First-principles data

* amorphous Si3N4 with 4.3 NH2 and 4.3 NH per nm², reaction N-H* + SnCl4 → N-SnCl3* + HCl, 1.16 nm² cell: r2SCAN+rVV10 (remark: its edge-sharing tetrahedra may be unusually reactive; one patch of a glass that a learned potential made; the slab has a lower form) Sn–N bond length of the newly formed bond in the product 2.05 angstrom